Simulation summary

interface of Si₀.₉₆₈₇₅Ge₀.₀₃₁₂₅ with Si₀.₀₆₂₅Ge₀.₉₃₇₅ grown on Si(110) / HSE06 + spin-orbit coupling / conduction band offset of the second layer with respect to the first layer 0.133 eV / valence band offset of the first layer with respect to the second layer -0.971 eV / calculated band gap Eg of the first layer 1.09 eV / calculated band gap Eg of the second layer 0.257 eV
C2/m Ga2O3(100) on C2/c SrGa4O7(100) / r²SCAN+rVV10 with HSE06 band edges / valence band offset of the film with respect to the substrate -0.914 eV / conduction band offset of the film with respect to the substrate -1.12 eV
tetragonal Ta₂B (001) on a cubic TbAs (100) substrate / r²SCAN+rVV10 / W_sep 3.00 J/m² / d_min (film–substrate) 2.88 Å / work function of the film minus that of the substrate 0.997 eV
hexagonal NbB₂ (101̄1)/hexagonal WSe₂ (0001) stack / r²SCAN+rVV10 with HSE06 band edges (remark: this method failed a lab check: a barrier's change between two metals on one substrate) / electron Schottky barrier 0.420 eV / hole Schottky barrier 0.996 eV
cubic Ta (100) on a tetragonal Hf₅Te₄ (110) substrate / r²SCAN+rVV10 / W_sep 2.09 J/m² / d_min (film–substrate) 2.72 Å / work function of the film minus that of the substrate 0.290 eV
hexagonal Zr (0001)/orthorhombic Bi₂Al₄O₉ (100) stack / r²SCAN+rVV10 with HSE06 band edges (remark: this method failed a lab check: a barrier's change between two metals on one substrate) / electron Schottky barrier 0.0271 eV / hole Schottky barrier 3.83 eV
cubic Cu₃NbSe₄ (100) on orthorhombic Nd₂S₃ (100) / r²SCAN+rVV10 with HSE06 band edges (remark: 4f levels left out) / valence band offset of the film with respect to the substrate 0.904 eV / conduction band offset of the film with respect to the substrate 1.62 eV
P63/mmc Mg(0001) on P6/mmm NbB2(0001), fit 3 / r²SCAN+rVV10 / W_sep 3.05 J/m² / d_min (film–substrate) 2.43 Å / work function of the film minus that of the substrate -2.58 eV
Pnma PdSi(011) on Fm-3m Cu(111) / r²SCAN+rVV10 / W_sep 2.86 J/m² / d_min (film–substrate) 2.20 Å / work function of the film minus that of the substrate -0.0591 eV
Cu (111)–rutile-structured MgF₂ (110) interface / r²SCAN+rVV10 / vertical distance across the interface 2.14 Å
ML SnS contacted by Ta (111) / r²SCAN+rVV10 (remark: the sheet didn't stay whole) / rigid work of separation 5.35 J/m² / out-of-plane spacing between the 2D layer and the electrode 1.52 Å / contact work function 3.92 eV / change in vacuum level upon adsorption of the 2D material 0.558 eV
tetragonal W₅Si₃ (110) on a tetragonal Nb₄O₅ (100) substrate / r²SCAN+rVV10 / W_sep 3.93 J/m² / d_min (film–substrate) 2.08 Å / work function of the film minus that of the substrate 0.764 eV